Simulation summary

Q: What does GLLB-SC give for monoclinic HfGeSiN4 (Pm, No. 6)?
A: The electron effective mass m* is 0.38 mₑ.

As measured, SiO2 (amorphous) has an electron mass of 0.5 m_e (film, tunnelling effective mass, thermally grown thin oxide, Fowler-Nordheim tunnelling).
Task: estimate the GGA-PBEsol result for β-quartz silica (+1.5% biaxial strain parallel to (0001)).
Answer: electron effective mass m* 0.52 mₑ

Task: estimate the WC result for rhombohedral GaAlO3 (R3c, No. 161).
Answer: electron effective mass m* 0.34 mₑ

Q: What does GGA-PBEsol give for orthorhombic NbTaSrLi2O7 (Cmcm, No. 63)?
A: The electron effective mass m* is 0.41 mₑ.

Task: estimate the DFT-LDA result for rhombohedral Hf2ZnMgO6 (R3, No. 146) (remark: doubtful).
Answer: electron effective mass m* 1.57 mₑ

Task: estimate the r2SCAN meta-GGA result for monoclinic Sn2ZrHfO8 (P2, No. 3).
Answer: electron effective mass m* 0.42 mₑ

Q: What does GGA-PBEsol give for tetragonal GeSiO4 (P-421m, No. 113) (+2.4% biaxial strain parallel to (100))?
A: The electron effective mass m* is 0.31 mₑ.

Task: estimate the rev-vdW-DF2 result for ScBN2 (P3m1) (on the lattice of AlBN2).
Answer: electron effective mass m* 0.89 mₑ